Simulation summary

With DFT (r2SCAN), we obtain for LaIrSi3 (I4mm) ((110)-plane biaxial strain: -1.5%) a min. optical phonon freq. at Γ (imag. as negative) of 113.7 cm-1.
With DFT (r2SCAN), we obtain for ScGaGeSiO7 (P1) ((001)-plane biaxial strain: -3%) a min. optical phonon freq. at Γ (imag. as negative) of 106.2 cm-1, a mean electronic dielectric constant ε∞ of 3.472 and a polarization-averaged long-wavelength refractive index of 1.863.
With PBE+D3(BJ), we obtain for ordered W0.75Mo0.25S2 (P-6m2) a min. optical phonon freq. at Γ (imag. as negative) of 20.45 cm-1 and a mean electronic dielectric constant ε∞ of 11.92.
With PET-OMAD-S (machine-learned potential), we obtain for In4AlAsSb4 (R3m) a min. optical phonon freq. at Γ (imag. as negative) of 28.05 cm-1.
With DFT (PBE), we obtain for LaAlSi (I4_1md) ((001)-plane biaxial strain: +2%) a min. optical phonon freq. at Γ (imag. as negative) of 102.6 cm-1.
Calculations on PbMg3S2Se2 (Cmmm) with PET-OMat-S (machine-learned potential) yield a min. optical phonon freq. at Γ (imag. as negative) of -52.79 cm-1.
Calculations on Nowotny–Juza lithium zinc phosphide ((001)-plane biaxial strain: +2%) with DFT (PBEsol) yield a min. optical phonon freq. at Γ (imag. as negative) of 219.6 cm-1, a mean electronic dielectric constant ε∞ of 10.19 and a polarization-averaged long-wavelength refractive index of 3.192.
With PET-OMat-S (machine-learned potential), we obtain for Y3Sc2Al2N7 (R3m) a min. optical phonon freq. at Γ (imag. as negative) of 73.93 cm-1.
Calculations on hexagonal close-packed nickel with DFT (r2SCAN) yield a min. optical phonon freq. at Γ (imag. as negative) of 110.4 cm-1.
With DFT (r2SCAN), we obtain for Heusler Ni2ZnGe a min. optical phonon freq. at Γ (imag. as negative) of 147.8 cm-1.
With GFN1-xTB (tight binding), we obtain for rock-salt TiC (Fm-3m) (+2% biaxial strain in the (111) plane) a min. optical phonon freq. at Γ (imag. as negative) of 344.4 cm-1.
Calculations on NiAg2 (Immm) with EAM (force field) yield a min. optical phonon freq. at Γ (imag. as negative) of 106.3 cm-1.
Calculations on InZnAs (F-43m) with PBE+D3(BJ) yield a min. optical phonon freq. at Γ (imag. as negative) of 107.2 cm-1.
With DFT (PBEsol), we obtain for TaNbO5 (Pm) (+2.4% biaxial strain in the (001) plane) a min. optical phonon freq. at Γ (imag. as negative) of -332.2 cm-1.
Calculations on h-scandium(III) nitride (-2% uniaxial strain parallel to [0001]) with revPBE+D3(BJ)-ATM yield a min. optical phonon freq. at Γ (imag. as negative) of 283.0 cm-1.
Calculations on PbGeSi14 (P-42m) with GFN1-xTB (tight binding) yield a min. optical phonon freq. at Γ (imag. as negative) of 54.29 cm-1.
Calculations on NiTiF6 (Fm-3m) (fixed NiZrF6 cell) with PET-OMat-S (machine-learned potential) yield a min. optical phonon freq. at Γ (imag. as negative) of 90.58 cm-1.
Calculations on wurtzite indium mononitride (P6_3mc) (+1.5% uniaxial strain parallel to [1-100]) with DFT (LDA) yield a min. optical phonon freq. at Γ (imag. as negative) of 84.47 cm-1.
Calculations on GaAlP2 (P3m1) (on the lattice of GaAlAs2) with PET-MAD-S 1.6+D3(BJ) (machine-learned potential) yield a min. optical phonon freq. at Γ (imag. as negative) of 103.0 cm-1.
Calculations on a freestanding sheet of ordered InTe0.5Se0.5 with PBEsol+D3(BJ) yield a min. optical phonon freq. at Γ (imag. as negative) of 32.83 cm-1.
With PBE+D3(BJ), we obtain for SnTiSe4 (P-3m1) a min. optical phonon freq. at Γ (imag. as negative) of 24.99 cm-1.
With PET-OMAD-S (machine-learned potential), we obtain for Pb3SnSeTe3 (P4/mmm) a min. optical phonon freq. at Γ (imag. as negative) of -28.31 cm-1.
Calculations on beta-cristobalite silicon(IV) oxide (Fd-3m) (-1.2% uniaxial strain parallel to [111]) with Vashishta (force field) yield a min. optical phonon freq. at Γ (imag. as negative) of -160.9 cm-1.
Calculations on PtNiAl3 (P3m1) with DFT (PBE) yield a min. optical phonon freq. at Γ (imag. as negative) of 140.9 cm-1.